Calculated properties

At the DFT-r2SCAN level, Bi₁₄Mo₅O₃₆ [C2] shows a bulk modulus −V(∂P/∂V) of 71.9 GPa.
According to DFT-r2SCAN, Rh₆PtSn [C2/m] has a bulk modulus −V(∂P/∂V) of 241 GPa.
According to r2SCAN+rVV10, YbBr₂ [Pnnm] has a bulk modulus −V(∂P/∂V) of 26.9 GPa.
At the DFT-r2SCAN level, ScNi₄Bi [F4̄3m] shows a bulk modulus −V(∂P/∂V) of 126 GPa.
At the r2SCAN+rVV10 level, In2SbAs [I-42d] shows a bulk modulus −V(∂P/∂V) of 52.0 GPa.
At the r2SCAN+rVV10 level, NaBa₃N [P6₃/mmc] shows a bulk modulus −V(∂P/∂V) of 11.8 GPa.
At the DFT-r2SCAN level, La5Zn2Te [I4/mcm] shows a bulk modulus −V(∂P/∂V) of 39.6 GPa.
According to DFT-r2SCAN, Ti₃Ni₃Ge₂Si [P6̄2m] has a bulk modulus −V(∂P/∂V) of 177 GPa.
According to DFT-r2SCAN, ordered HgGeAs₀.₅P₁.₅ [C2] has a bulk modulus −V(∂P/∂V) of 70.6 GPa.
According to r2SCAN+rVV10, Zn₃BeTe₄ [I4̄2m] has a bulk modulus −V(∂P/∂V) of 54.4 GPa.
According to DFT-r2SCAN, ScHf₂Zn [I4/mmm] has a bulk modulus −V(∂P/∂V) of 93.9 GPa.
At the r2SCAN+rVV10 level, Ag4Hg3Sn2Se9 [P1] shows a bulk modulus −V(∂P/∂V) of 33.7 GPa.
According to DFT-r2SCAN, ordered Hf₀.₅Ti₀.₅RhBi [Pm] has a bulk modulus −V(∂P/∂V) of 138 GPa.
According to DFT-r2SCAN, Ba₃Al₂ZrO₈ [P3̄m1] has a bulk modulus −V(∂P/∂V) of 110 GPa.
At the DFT-r2SCAN level, Ag2GeS3 [Cc] shows a bulk modulus −V(∂P/∂V) of 54.4 GPa.
At the DFT-r2SCAN level, Sn2OF2 [P42/nmc] shows a bulk modulus −V(∂P/∂V) of 34.9 GPa.